DFT results

Q: What does DFT-r2SCAN give for TaWV4 (space group Cmmm)?
A: The near-Fermi-level density of states (DOS, window half-width ≈ 0.2 eV) is 1.357 states/eV per atom, the Hill-averaged shear modulus GH is 43.57 GPa, the Hill Young's modulus EH is 122.4 GPa, the Hill-averaged Poisson ratio is 0.404, the longitudinal acoustic velocity (polycrystalline average) is 4.987 km/s and the polycrystalline transverse sound velocity is 2.000 km/s.

Q: What does DFT-PBEsol give for InGa (space group Fd-3m)?
A: The near-Fermi-level density of states (DOS, window half-width ≈ 0.2 eV) is 0.455 states/eV per atom.

Task: estimate the r2SCAN+SOC result for SrMg2PtCd (space group I4mm) (on the lattice of SrMg2PtIn).
Answer: near-Fermi-level density of states (DOS, window half-width ≈ 0.2 eV) 0.470 states/eV per atom

Task: estimate the r2SCAN+rVV10 result for VCrB2 (space group Amm2) (at 10 GPa).
Answer: near-Fermi-level density of states (DOS, window half-width ≈ 0.2 eV) 0.497 states/eV per atom and average Fermi velocity 3.820 10⁵ m/s